{"compound": "amorphous indium zinc oxide with an atomic In:Zn ratio of 2:1", "system": "O atom (bonded to 2 In and 2 Zn; to 2 In and 1 Zn without the defect; 2.47 Å from the defect) at interstitial H (charge -1; as H on metal; nearest metals In at 1.9 Å, In at 2.0 Å, Zn at 2.5 Å, Zn at 2.8 Å and In at 3.0 Å)", "method": "HSE06 on r2SCAN geometries", "remark": "such values missed their lab check; a learned potential made the glass; usually not the lowest form at this charge", "¹⁷O quadrupolar coupling constant C_Q [MHz]": 2.14}